compound	symmetry	case	method	remark	result
amorphous InGaZnO4 generated with a cooling rate of 3 K/ps	-	O atom (neighbours Zn at 1.97 Å (which has 4 O), In at 2.07 Å (5 O), In at 2.09 Å (5 O); 2.4 Å from the defect) at an O vacancy (charge +1; the missing O was bonded to 2 In, 1 Ga and 1 Zn; nearest metals Ga at 1.5 Å, Zn at 2.0 Å, In at 2.1 Å, In at 2.6 Å and Zn at 3.3 Å)	HSE06 on r²SCAN geometries	a learned potential made the glass; this form is never the stable one in HSE06	integrated s spin density within the atom's PAW sphere 0.004 electrons; p spin population ρp inside the atom's PAW sphere 0.029 electrons
flat-layered hexagonal phase of AlN, with out-of-plane buckling not allowed	-	epitaxial constraint: wurtzite-phase (0001), biaxial strain 0%	r²SCAN+rVV10	-	volume per cation 18.31 Å³; lattice parameter ratio c/a 1.414; mean of the two in-plane normal stresses (positive in tension) -35.6 GPa
LuSi	Cmcm	random vacancies on the Lu sublattice, 6.2 defects per 100 lattice sites, i.e. 12% of the Lu sublattice	PBEsol	-	smallest nearest-neighbour separation between lutetium atoms 3.37 Å; shortest Lu–Si distance 2.80 Å; smallest nearest-neighbour separation between silicon atoms 2.36 Å
free pair of neutral argon and gold atoms	-	lowest state found, E(AB) − E(A) − E(B)	scalar-relativistic LDA	not checked against measurements	potential energy of interaction with the atoms 0.3 Å apart 8211.4 eV; potential energy of interaction with the atoms 0.35 Å apart 5522.1 eV; potential energy of interaction with the atoms 0.4 Å apart 3824.0 eV; potential energy of interaction with the atoms 0.45 Å apart 2705.9 eV; potential energy of interaction with the atoms 0.5 Å apart 1961.2 eV; potential energy of interaction with the atoms 0.6 Å apart 1101.0 eV
gaseous RuH2(CO)4	-	-	ωB97M-V//PBE0-D3(BJ)	-	spin multiplicity 2S+1 of the electronic ground state 1
a Ga vacancy near the interface of Al2O3 on GaN(0001)	-	6.1 Å into the GaN from interface 1, the Ga face, (0001), of GaN against Al2O3, at a site bonded to 4 N	r2SCAN	one site in one model; the defect moves or rebonds away from this site; not converged with the cell's size; the same calculation in HSE06 missed its lab check	thermodynamic charge-state transition energy (+3/+2) from the valence band top of GaN 0.44 eV; thermodynamic charge-state transition energy (+2/0) from the valence band top of GaN 0.18 eV
amorphous In-Ga-Zn-O (In:Ga:Zn = 5:1:6)	-	In atom (bonded to 4 O; to 5 O without the defect; 2.72 Å from the defect) at an O vacancy holding one H (charge -1; as H on metal; the missing O was bonded to 1 In, 1 Ga and 1 Zn; nearest metals Ga at 1.8 Å, Zn at 2.1 Å, In at 2.7 Å, In at 3.0 Å and Zn at 3.0 Å)	r2SCAN	such values missed their lab check, which had only other elements; a learned potential made the glass; it may ionize in a larger cell; metals trap two of the electrons, and in HSE06 such forms are almost never as stable as charge +1; includes a lasting rearrangement of the glass	quadrupole coupling constant C_Q of ¹¹⁵In -268 MHz; EFG asymmetry parameter η 0.84
a-SiO2 (4.1 OH/nm²)	-	reaction [C4H10O3P]* + Ru(chd)(CO)3 → [C4H10O3P]Ru(chd)(CO)2* + CO (Ru(chd)(CO)3 = tricarbonyl(1,3-cyclohexadiene)ruthenium) at a full inhibitor layer of butylphosphonic acid (bound by BuPO3H2 + OH* → PC4H10O3* + H2O; 3.4 per nm²), 1.45 nm² slab cell, gas phase at 10 Pa	transition-state theory on HSE06-D3(BJ)//r²SCAN+rVV10	not checked against measurements; one patch of a glass that a learned potential made; the slab has a lower form; with estimated vibrations	Arrhenius desorption energy E_des of the gaseous product, T = 250 °C 0.21 eV; lg(k_des/s⁻¹) for gaseous product desorption, T = 250 °C 11.5
4H-SiC (P63mc) with In on 2.08% of the C sites (1.0×10²¹ cm⁻³)	-	periodic array of neutral dopants, site beside 4 Si (hexagonal), at the undoped r2SCAN lattice, site symmetry 3m, no spin-orbit coupling	HSE06 on r²SCAN geometries	not checked against measurements; another form is close in energy, and other methods may prefer it	computed mean energy of the second-lowest minority-spin impurity band in the gap (above the valence band edge) 2.02 eV; computed bottom of the second-lowest minority-spin impurity band in the gap (above the valence band edge) 1.92 eV; computed top of the second-lowest minority-spin impurity band in the gap (above the valence band edge) 2.11 eV; filling of the second-lowest minority-spin impurity band in the gap 50 %; share on In of the second-lowest minority-spin impurity band in the gap 31 %; proportion of the second-lowest in-gap impurity band localised on the neighbours of In (minority spin) 26 %
asymmetric 43.1° grain boundary (3 -15 5)/(13 -9 3) (Σ37) in fluorite CoSi2	-	-	r²SCAN + Landauer transport	this method missed its lab check on pure metals' clean boundaries	RA 2.92 fΩ m²; mean electron reflection probability for incidence from the (3 -15 5) grain 70.0 %; mean electron reflection probability for incidence from the (13 -9 3) grain 70.2 %; Landauer conductance divided by cross-sectional area 0.2398 ×10¹⁵ S/m²
Mo/W(110) (single adatom, 1.5% biaxial tensile strain)	-	-	transition-state theory on r²SCAN+rVV10	not checked against measurements	per-path rate constant for hopping in the lowest-barrier direction at 25 °C 0.016 s⁻¹; per-path rate constant for hopping in the lowest-barrier direction at 100 °C 11 s⁻¹; per-path rate constant for hopping in the lowest-barrier direction at 250 °C 18000 s⁻¹; per-path rate constant for hopping in the lowest-barrier direction at 400 °C 1.1e+06 s⁻¹
pristine (001) facet of monoclinic-phase HfO2	-	ordered monolayer of the phosphonic acid C4H11O3P (R-PO(OH)2 → RPO3H* + H*, R = butyl, H* on a surface anion), 3.79 molecules/nm², 1 per cell	optB88-vdW on rev-vdW-DF2 geometries	this kind of calculation missed its lab check; such changes were mostly too negative; includes a rearrangement of the surface	coating-induced vacuum level shift without band bending -1.59 eV
an isolated pair of neutral Al and K atoms	-	lowest electronic state found, the interaction energy over the bare nuclei's repulsion	scalar-relativistic r²SCAN	not checked against measurements	Coulomb screening factor for atoms 1.5 Å apart 0.00509; Coulomb screening factor for atoms 1.6 Å apart 0.00387; Coulomb screening factor for atoms 1.8 Å apart 0.00228; Coulomb screening factor for atoms 2 Å apart 0.00131; Coulomb screening factor for atoms 2.2 Å apart 0.000665; Coulomb screening factor for atoms 2.4 Å apart 0.000221
second transition state in the aqueous oxidation of the Ge-Ge bond of GeH(GeH3)F-GeH3 (a cluster model of germanium) by peracetic acid	-	3 further explicit waters, etchant at 1 mol/L, multistep oxidation; at this point: Ge-O forms, Ge-Ge breaks and O-O breaks	ωB97M-V/SMD//B3LYP-D4	-	Wiberg bond order between the central Ge and the leaving Ge 0.69; net atomic charge of the germanium centre from intrinsic atomic orbitals 0.75 e; IAO charge on the leaving Ge 0.18 e
a-InGaZnO (In:Ga:Zn = 5:1:3) with one O atom replaced by N	-	averaged over sites	HISS	a learned potential made the glass; not checked against measurements, and a related check on crystals missed; a single hole may be bound too weakly	effective correlation energy U_eff 0.15 eV
one Li atom on a perfect, vacancy-free 1H-WSe2 ML sheet (freestanding)	-	relaxed adsorption geometry	r²SCAN+rVV10	the spin state depends on the k-mesh	Hirshfeld magnetic moment of Li 0.00 Bohr magnetons; total magnetic moment 1 Bohr magnetons
a 4-atom Pd cluster on bare TiN(111), ending in Ti	-	lowest form found, unreacted with the surface	PBEsol	the same calculation in r2SCAN+rVV10 missed its lab check; includes a change of the slab's own moment; a larger cell may hold a lower, longer shape; the slab's magnetism may be an artefact	E/atom above the bulk metal -0.77 eV; binding energy per atom relative to free atoms (positive = bound) 5.21 eV; splitting energy into 2-atom + 2-atom adsorbed clusters 0.37 eV
the reaction MoOCl4(g) + 5/3 Si3H8(g) → MoSi2(s) + 2 SiCl2(g) + SiO(g) + 20/3 H2(g)	-	-	r²SCAN+rVV10//rev-vdW-DF2	this method missed its lab check, putting depositions too far uphill	ΔEel for the reaction 0.46 eV; reaction free energy at 200 °C with each gas at 1 bar -3.76 eV; reaction free energy at 300 °C with each gas at 1 bar -4.55 eV; reaction free energy at 400 °C with each gas at 1 bar -5.35 eV
rutile TiO2 with 1 Ba for Ti and 2 Ta for Ti in 16 formula units	-	lowest arrangement found, stress-free, space group P1	DD-PBE0 on r²SCAN+rVV10 geometries	not checked against measurements; the rutile cell is partly reconstructed; the rutile cell can't hold a distortion that may lower it	computed E_gap 3.3 eV
polar Pca2₁ ZrO2 containing Gd on 6.25% of cation sites together with compensating O-site vacancies on 1.56% of O sites	-	epitaxially strained to the (001) plane of the polar phase at +1% biaxial strain, in its own lowest-energy orientation, single Zr30Gd2O63 SQS	r²SCAN+rVV10	-	volume per cation 34.67 Å³; mean of the two in-plane normal stresses (positive in tension) 2.2 GPa
amorphous-phase Al2SiO5	-	reaction Si-O + H2O → Si-OH + H-O of one molecule with one Si-O bond, attack at Si 4-fold coordinated by O, leaving O linked to 1 Si and 1 Al with a 113° bond angle, one 1.61 Å bond chosen for low product energy	PBE0-D3(BJ) on r²SCAN+rVV10 geometries	barely checked against measurements; a learned potential made the glass; other bonds change too; probably about 0.2 eV too low, to judge by coupled cluster on molecules; the search is unsure in glasses with a metal; the highest of 2 saddles; includes the molecule's move from another atom, where it may react more easily; a higher saddle may lie on the way	activation energy Ea from the lowest-energy pre-reaction state at the bond 2.03 eV
amorphous In-Ga-Zn-O (In:Ga:Zn = 10:1:1)	-	In atom (neighbours O at 2.01, 2.04, 2.11, 2.37 and 2.40 Å; nearest metal In at 3.06 Å; 2.48 Å from the defect) at an O vacancy (charge +2; the missing O was bonded to 3 In; nearest metals In at 2.3 Å, In at 2.5 Å, In at 3.0 Å, In at 3.2 Å and In at 3.5 Å)	r²SCAN ΔSCF	not checked against measurements; a learned potential made the glass; without the cell's charged background, about 0.2 eV higher per unit of positive charge	In 3d core-level binding energy shift relative to the In average in the defect-free film 0.60 eV
CoSi	P213	free-standing [100] NW (diameter 1.08 nm), wire stoichiometry Co19Si19, 38-atom 1D unit cell, axial current, 300 K, resolved by projection on spheres around the atoms	r2SCAN	magnetic here, unlike the bulk, perhaps spuriously; functionals differ widely on its moments	relative contribution of under-coordinated atoms to the ballistic conductance 81.0 %
homogeneous gas reaction BBr3 + H → BBr2 + HBr (abstraction by H)	-	-	PBE0-D3(BJ)//ωB97X-D3(BJ)	the same calculation in ωB97M-V missed its lab check on activation energies; the saddle lies below the separated products	activation enthalpy at 298 K relative to the separated reactants on the doublet surface 51.0 kJ mol⁻¹
a-Al2O3 (7.2 OH/nm²)	-	Mo(CO)6 adsorbed on a full inhibitor layer of butyl(dimethylamino)dimethylsilane (bound by SiMe2(nBu)(NMe2) + H* → SiC6H15* + C2H7N; 2.7 per nm²), 1.11 nm² of surface per supercell	r²SCAN+rVV10	one patch of a glass that a learned potential made; the slab has a lower form	shortest distance from the molecule's O to an inhibitor's H 2.51 Å; precursor Mo height relative to the top of the undisturbed layer (highest heavy atom) 0.9 Å; Q_Bader(adsorbate) -0.03 e
the reaction (Cp)* → cyclo[CCHCHCHCH]* + H* on Ir(111)	-	-	harmonic transition-state theory on optB88-vdW//rev-vdW-DF2	the same calculation in rev-vdW-DF2 missed its lab check on barriers	log10 of the forward rate constant in s⁻¹ at 200 °C 2.1; log10 of the forward rate constant in s⁻¹ at 300 °C 4.1; log10 of the forward rate constant in s⁻¹ at 400 °C 5.6; log10 of the backward rate constant in site⁻¹ s⁻¹ at 300 °C and unit coverages 8.6
CH2NH(a) → CH2N(a) + H(a) on the Si-terminated (10-12) face of TaSi2	-	-	rev-vdW-DF2	not checked against measurements; the surface itself rearranges	energy of reaction with all species adsorbed separately -0.23 eV
rutile-phase TiO2 with 3 substitutional Hf on the Ti sublattice per 8-formula-unit supercell	-	one quasi-random cell, stress-free, space group Imm2, the ideal rutile cell's axes a ≤ b, single domain at 0 K and fixed strain	LDA	the same calculation in r2SCAN+rVV10 missed its lab check; the cell is polar, so this may be a frozen ferroelectric's response; undoped rutile TiO2 comes out much too soft	minimum eigenvalue of the total (electronic + ionic) dielectric tensor 44.9; median eigenvalue of the static permittivity tensor εs 72.2; largest principal static dielectric constant 77.0
Si(111), with one H on each top Si atom	-	etch step (*Si)3SiF + HF(g) → (*Si)2SiF2 + *SiH (HF breaking the Si-Si back bond), 1.15 nm² cell	transition-state theory on ωB97M-V//r²SCAN+rVV10	r2SCAN+rVV10 missed its lab check on barriers	log10 of the rate per vacant site in s⁻¹ for barrier crossing from the gas phase, 1 Torr and 25 °C -24.8; log10 of the rate per vacant site in s⁻¹ for barrier crossing from the gas phase, 1 Torr and 250 °C -12.9; log10 of the rate per vacant site in s⁻¹ for barrier crossing from the gas phase, 1 Torr and 600 °C -6.4; log10 of the surface reaction rate constant in s⁻¹ at 25 °C, from the adsorbed state -19.6; log10 of the surface reaction rate constant in s⁻¹ at 250 °C, from the adsorbed state -6.1
In-doped wurtzite AlN with In on 8.33% of cation sites	-	0 GPa, Al44In4N48 quasirandom supercell, single configuration	r²SCAN+rVV10	-	average effective coordination number of Al 4.0; mean interatomic distance from Al to its bonded neighbors 1.895 Å; average effective coordination number of In 4.0; mean interatomic distance from In to its bonded neighbors 2.106 Å; average effective coordination number of N 3.9; mean interatomic distance from N to its bonded neighbors 1.903 Å
aqueous cleavage of the Si-O bond of Si(OH)F2-OSiH3 (a cluster model of SiO2) by water (helped by NH4⁺)	-	3 added explicit waters, c(etchant) = 1 mol/L, along the associative path	ωB97M-V/C-PCM//B3LYP-D4	this method missed its lab check	Δ‡G at 25 °C (greatest increase from the reactants or any preceding local minimum) 57.8 kJ mol⁻¹; decadic logarithm of the Eyring–Polanyi rate per bond in s⁻¹ at 25 °C with etchant at 1 mol dm⁻³ 2.7
AlNi	Pm-3m	aluminum self-interstitial	PBEsol	the same calculation in r2SCAN missed its lab check on diffusion in compounds; its lowest form is Al on Ni's site plus Ni interstitial; a lower path may exist	barrier height for migration 0.36 eV; activation energy for diffusion (formation + migration), stoichiometric crystal at 300 °C 5.78 eV; migration barrier relative to the lowest metastable state along the path 0.11 eV